Calculated properties

Task: estimate the HSE06 ΔSCF on HSE06+D3(BJ) geometries result for an Al atom (bonded to 3 O at 1.68 to 1.92 Å and 1 F at 1.77 Å; bonded to the added F; 2.5 Å into the amorphous Al2O3 from the interface) at an O dangling bond (backed by two Al) with F in place of the O (charge 0; 2.0 Å into the amorphous Al2O3 from the interface) in a stack of amorphous Al2O3 on monolayer MoS2 (remark: atoms' shifts narrowly missed their lab check; one small model of the interface; the frozen core made Al's shifts 12% off in test molecules).
Answer: ΔE_B(Al 2p) relative to the same atom in the defect-free system 0.30 eV

Q: What does PBEsol ΔSCF on HSE06 geometries give for an Al atom (bonded to 4 O at 1.75 to 1.91 Å and 1 F at 1.87 Å; bonded to the added F; 2.2 Å into the amorphous Al2O3 from the interface) at an O vacancy with added F (charge +1; 1.8 Å into the amorphous Al2O3 from the interface) in a stack of a-Al₂O₃/a-In₃GaZn₂O₈ stack (remark: atoms' shifts narrowly missed their lab check; one small model of the interface; includes a wider rearrangement of the stack; the frozen core made Al's shifts 12% off in test molecules)?
A: The ΔE_B(Al 2p) relative to the same atom in the defect-free system is 0.73 eV, the Al 2p binding-energy shift excluding final-state screening, vs. the same atom with no defect is 0.68 eV and the Al 2p chemical shift due to final-state effects, relative to the same atom in the defect-free system is 0.05 eV.

Task: estimate the PBEsol ΔSCF on HSE06 geometries result for an Al atom (bonded to 5 O at 1.75 to 2.06 Å; 2.1 Å from the defect's centre; 5.1 Å into the amorphous Al2O3 from the interface) at an O vacancy (charge +2; 4.3 Å into the amorphous Al2O3 from the interface) in a stack of amorphous Al2O3 on amorphous InGaZnO4 (remark: atoms' shifts narrowly missed their lab check; one small model of the interface; includes a wider rearrangement of the stack; the frozen core made Al's shifts 12% off in test molecules).
Answer: ΔE_B(Al 2p) relative to the same atom in the defect-free system 0.96 eV, Al 2p binding-energy shift excluding final-state screening, vs. the same atom with no defect 0.94 eV and Al 2p chemical shift due to final-state effects, relative to the same atom in the defect-free system 0.02 eV

Task: estimate the PBEsol ΔSCF on HSE06 geometries result for an Al atom (bonded to 4 O at 1.75 to 1.80 Å; 2.0 Å from the defect's centre; 3.4 Å into the amorphous Al2O3 from the interface) at an O vacancy (charge +2; 1.7 Å into the amorphous Al2O3 from the interface) in a stack of Al₂O₃ on In₀.₅Ga₀.₅As(001) (cation-term.) (remark: atoms' shifts narrowly missed their lab check; one small model of the interface; the alloy is an ordered stand-in; the frozen core made Al's shifts 12% off in test molecules).
Answer: ΔBE(Al 2p) vs. the interior mean of defect-free amorphous Al₂O₃ 0.95 eV, Al 2p core-level shift in the initial-state approximation, relative to the average for atoms inside the amorphous Al₂O₃ in the absence of the defect 0.96 eV and final-state contribution to the Al 2p core-level shift relative to the mean line inside defect-free amorphous Al₂O₃ -0.01 eV

Q: What does HSE06 ΔSCF on r2SCAN geometries give for Al on Si's site next to Ti on Hf's site in HfSiO4 in I41/amd (charge -1, atom: Al with 4 O at 1.72 to 1.75 Å, part of the defect) (remark: such values missed their lab check, which had only other elements)?
A: The Al 2p XPS chemical shift vs. Al on the Si site (q = -1) is 0.19 eV.

Q: What does HSE06 ΔSCF give for an Al atom (bonded to 5 O at 1.82 to 1.92 Å; 1.9 Å from the defect's centre; 4.9 Å into the amorphous Al2O3 from the interface) at an O vacancy (charge +2; 4.3 Å into the amorphous Al2O3 from the interface) in a stack of Al₂O₃/Si(001) (remark: atoms' shifts narrowly missed their lab check; one small model of the interface; includes a wider rearrangement of the stack; an unsure alignment; the frozen core made Al's shifts 12% off in test molecules)?
A: The ΔBE(Al 2p) vs. the interior mean of defect-free amorphous Al₂O₃ is 0.38 eV.

Q: What does HSE06 ΔSCF give for an Al atom (bonded to 4 O at 1.78 to 1.91 Å and 1 Al at 2.75 Å; 1.8 Å from the defect's centre; 4.0 Å into the amorphous Al2O3 from the interface) at an O vacancy (charge 0; 2.6 Å into the amorphous Al2O3 from the interface) in a stack of amorphous Al₂O₃ on the (2̄01) surface of β-Ga₂O₃ (remark: atoms' shifts narrowly missed their lab check; one small model of the interface; the glass has partly ordered; the frozen core made Al's shifts 12% off in test molecules)?
A: The ΔBE(Al 2p) vs. the interior mean of defect-free amorphous Al₂O₃ is -0.55 eV.